Calculations on Bi on C's site in C (Fd-3m) (charge +1, no free-carrier scattering, 1e20 defects/cm³) with r2SCAN + T-matrix and Boltzmann transport (remark: this method missed its lab check on dopants that give free carriers) yield a mode-averaged phonon-defect scattering rate at ν = 4 THz of 98 ns⁻¹, a mode-averaged phonon-defect scattering rate at ν = 6 THz of 330 ns⁻¹, a mode-averaged phonon-defect scattering rate at ν = 8 THz of 80 ns⁻¹, a mode-averaged phonon-defect scattering rate at ν = 12 THz of 64 ns⁻¹, a mode-averaged phonon-defect scattering rate at ν = 16 THz of 110 ns⁻¹ and a mode-averaged phonon-defect scattering rate at ν = 24 THz of 120 ns⁻¹. With r²SCAN, we obtain for vacancy-assisted Pt migration in MoSi2 (molybdenum disilicide) (I4/mmm, #139) (on Mo's site, paired with a vacancy of Mo) (remark: not checked against measurements; may not be converged with the cell's size) a solute–vacancy binding energy (positive = attractive) of 0.29 eV. With HSE06, we obtain for interstitial Mo (Mo_i) in anatase titanium dioxide (remark: a lower state may be missing; less sure for a partly filled d or f shell; the host's gap is unsure; this method missed its lab check) a (5+/4+) charge transition level above the VBM of 2.63 eV, a (5+/4+) charge transition level below the CBM of 1.05 eV, a (4+/3+) charge transition level above the VBM of 3.00 eV, a (4+/3+) charge transition level below the CBM of 0.69 eV, a (3+/2+) charge transition level above the VBM of 3.34 eV and a (3+/2+) charge transition level below the CBM of 0.34 eV. With optB88-vdW on rev-vdW-DF2 geometries, we obtain for an ordered monolayer of the carboxylic acid C12H24O2 (R-COOH → RCOO* + H*, R = undecyl, H* on a surface anion) on unmodified HfO2(001) in the monoclinic phase (3.79 molecules per nm², 1 per cell) (remark: this kind of calculation missed its lab check; such changes were mostly too negative; includes a rearrangement of the surface) a coating-induced vacuum level shift without band bending of -1.75 eV. With B2GP-PLYP-D3(BJ)//ωB97X-D3(BJ), we obtain for F⁺ fragment ion production via e⁻ + RhOF → RhO + F⁺ + 2e⁻ in the gas phase (remark: not checked against measurements) a thermochemical onset at 0 K of 21.34 eV. Calculations on the ligand-exchange pathway from AlCl3 + Al(CH3)3 to Al(CH3)Cl2 + Al(CH3)2Cl in the gas phase with ωB97X-D3(BJ) yield a first reactant's reacting Al–Cl bond length of 2.07 Å, a Mayer bond order (MBO) of the reactive Al–Cl bond in the first reactant of 1.27, a Hirshfeld atomic charge on aluminum in reactant 1 of 0.54 e, a length of the reacting Al–C bond in the second reactant of 1.96 Å, a MBO(Al–C) for the reacting bond in the second reactant of 1.05 and a Hirshfeld charge at the Al center of the second reactant of 0.59 e. Calculations on (cyclopentadienyl)tris(dimethylamido)hafnium adsorbed on a full inhibitor layer of CF3COOH (bound by CF3COOH → C2O2F3* + ½ H2; 6.1 per nm²) on Cu (111), bare (1.48 nm² cell) with r2SCAN+rVV10 (remark: not checked against measurements; the adsorbed precursor is ionized, so this holds only at about one per cell) yield an energy of molecular adsorption, with negative values meaning bound of -1.04 eV. Calculations on a S-for-Si substitution (SSi) in 4H-silicon carbide (in its lowest form at each charge) with DD-r2SCAN (remark: the same atoms are lower as another defect; not checked against measurements) yield a (+/0) charge transition level above the VBM of 2.35 eV, a rate of change with pressure of E_T − E_V for the (+1/0) level of 13 meV/GPa and a pressure coefficient of E_C − ε(+1/0) of -10 meV/GPa. Measurements on SiC (4H, P63mc) find a defect level below the conduction band of 275 meV (for S, donor, hexagonal site (assignment uncertain), Hall effect). With ωB97M-V//ωB97X-D3(BJ), we obtain for gaseous Ga(O2CH)3 (name: tris(formato)gallium) a proportion of Ga 4s character in the extra electron's orbital at the rearranged anion geometry of 39 %, a proportion of O 2p character in the extra electron's orbital at the rearranged anion geometry of 27 %, a proportion of Ga 4p character in the extra electron's orbital at the rearranged anion geometry of 23 %, a residual weight of the rearranged anion's excess-electron orbital after projection onto the occupied free-atom shells of 6 % and a spatial extent (rms radius) of the excess-electron orbital in the anion at its rearranged geometry of 1.9 Å. Calculations on the nonpolar orthorhombic Pbcn polymorph of ZrO2 at an Sn cation fraction of 18.8% (stress-free, one quasi-random Zr26Sn6O64 cell) with r2SCAN+rVV10 yield an average volume per cation of 36.54 Å^3. Calculations on an N atom (bonded to 2 H, and to 2 Mo of the surface) of intact adsorbed NH2 on p(2×1)-O/Mo(110) (0.5 ML, threefold hollow) (coverage 0.89 per nm²) with r2SCAN on r2SCAN+rVV10 geometries yield an atoms-in-molecules (AIM) charge on N in the ground state of -1.35 e, a Bader charge on core-ionised N, counting the hole's positive charge of -1.30 e and a Bader electrons gained by the adsorbate upon core-hole creation (overestimates the charge transfer) of 0.52. Calculations on the gas-phase protolysis Ni(acac)2 + CH3OH → Ni(CH3O)(acac) + Hacac (Hacac: acetylacetone (enol), acac: acetylacetonate) with PBE0-D3(BJ)//ωB97X-D3(BJ) (remark: the same calculation in ωB97M-V missed its lab check on transition metals' reaction enthalpies; a ground state's spin is unsure) yield a ΔH_rxn at 298 K of 99.0 kJ mol⁻¹. Calculations on an excess Li atom dissolved in OSG (SiCOH) with 1 methyl : 3 Si (charge +1, mean over cells) with r²SCAN (remark: not checked against measurements; the glass is a bond-switching model) yield an effective migration barrier over 10 Å, measured from the lowest site of 0.74 eV. With r²SCAN, we obtain for an In atom (bonded to 6 O at 2.08 to 2.29 Å) in amorphous In-Ga-Zn-O (In:Ga:Zn = 2:3:1) (defect-free, quenched sample 1) (remark: such values missed their lab check, which had only other elements; a learned potential made the glass) a quadrupole coupling constant C_Q of ¹¹⁵In of -237 MHz and an EFG tensor asymmetry of 0.76. Calculations on the step Ta(CH3)Cl4* + H* → TaCl4* + CH4* on Al3Ta(110) with Al termination with harmonic transition-state theory on optB88-vdW//rev-vdW-DF2 (remark: the same calculation in rev-vdW-DF2 missed its lab check on barriers; a lower minimum lies just before the saddle) yield a log10 k_fwd (s⁻¹ per site, unit coverages) at 200 °C of 6.9, a log10 k_fwd (s⁻¹ per site, unit coverages) at 300 °C of 7.8 and a log10 k_fwd (s⁻¹ per site, unit coverages) at 400 °C of 8.5. Calculations on an O vacancy near the interface of amorphous SiO2 on one-layer MoS2 (2.5 Å into the amorphous SiO2 from interface 1, total charge 0, reaction: among the atoms of Si-Si + a free H atom, a step that breaks S-H and Si-Si and forms Si-O and Si-H) with RPBE (remark: one path at one site in one model; a more direct path may be much lower; may include a change elsewhere in the stack; more than one step, with one saddle converged; not checked against measurements) yield an energy of the transition state relative to the neutral site alone and a free H atom of 0.04 eV.